Calculated properties

## bare AlN(10-10), C atom (bonded to H, O and 2 C) of intact adsorbed iPrOH, coverage 1.08 per nm²
HSE06 ΔSCF on r2SCAN+rVV10 geometries results
remark: its lab check passed, but had no case like this; at best metastable, as a reacted form is lower
C 1s core-electron binding energy (CEBE) from the adsorbate-free substrate's vacuum level on a scale anchored to one measured line: 292.41 eV